Computed values

Cs₂CaPuBr₆ (Fm-3m, cubic)
functional: r²SCAN+U
distance between the nearest calcium and bromine atoms: 2.85 Å
distance between the nearest plutonium and bromine atoms: 2.98 Å
distance between the nearest cesium and bromine atoms: 4.12 Å

Mn₄Co₃Ni (I4/mmm, tetragonal)
functional: r²SCAN
imaginary part of the interband dielectric function at 0.5 eV: 38
imaginary part of the interband dielectric function at 0.75 eV: 28
imaginary part of the interband dielectric function at 1 eV: 22
imaginary part of the interband dielectric function at 1.25 eV: 17
imaginary part of the interband dielectric function at 1.5 eV: 14
imaginary part of the interband dielectric function at 2 eV: 17

La6SnSb2Te3 (C2/m)
functional: r²SCAN+rVV10
occupied Sn 5p band center relative to the Fermi level: -1.32 eV
5s orbital population per Sb atom (occupied states): 1.5
occupied Sb 5s band center relative to the Fermi level: -9.21 eV
5p orbital population per Sb atom (occupied states): 3.7
occupied Sb 5p band center relative to the Fermi level: -2.36 eV
5s orbital population per Te atom (occupied states): 1.6

Rb₂Cd₂SbP (P-6m2, hexagonal)
functional: r²SCAN+rVV10
density of states at the Fermi level with spin-orbit coupling: 0.006 per eV per atom

Ni₂GeSe₃ (Cc, monoclinic)
functional: r²SCAN
net magnetization: 0.00 μ_B/atom

Nb2V3W (R-3m)
functional: r²SCAN
density of states at the Fermi level: 0.44 per eV per atom

Rb₂LiBaCl₅ (Cmc2₁, orthorhombic)
functional: r²SCAN+rVV10
formation energy: -2.49 eV atom⁻¹

MoCrGa (I4mm, tetragonal)
functional: r²SCAN
EFG V_zz (Mo): -1.13 ×10²¹ V/m²
quadrupole asymmetry parameter for molybdenum: 0.00
abs(C_Q) for Mo: 0.603 MHz
highest-frequency Mo NQR line: 0.181 MHz
EFG V_zz (Cr): -1.80 ×10²¹ V/m²
quadrupole asymmetry parameter for chromium: 0.00

bismuth zinc titanate (I4mm, tetragonal)
functional: r²SCAN
abs(C_Q) for Zn: 17.3 MHz
highest-frequency Zn NQR line: 5.19 MHz
EFG V_zz (Ti): 0.99 ×10²¹ V/m²
quadrupole asymmetry parameter for titanium: 0.00
abs(C_Q) for Ti: 5.89 MHz
highest-frequency Ti NQR line: 1.26 MHz

Na₂MgPt₂O₆ (C2/m, monoclinic)
functional: r²SCAN
density of states effective mass for electrons: 3.1 m_0
electron effective density of states (Nc) at 300 K: 1.4e+20 cm⁻³
energy separation to the next conduction band: 0.43 eV
effective hole mass: 2.1 m_0
effective hole mass for density of states calculations: 2.5 m_0
N_v at 300 K: 1e+20 cm⁻³

ScVO₃ (R-3, rhombohedral)
functional: r²SCAN+U
elastic shear modulus: 81.9 GPa
E-modulus: 216 GPa
Poisson's ratio σ: 0.32
ρ_calc: 4.37 g/cm^3
bulk modulus −V(∂P/∂V): 202 GPa
universal anisotropy index A^U: 0.17

CaAg₃F₆ (Cmmm, orthorhombic)
functional: r²SCAN shifted to the HSE06 gap
RI at 589 nm (along a): 0.54
refractive index along the b axis at 589 nm: 1.56
refractive index along the c axis at 589 nm: 1.06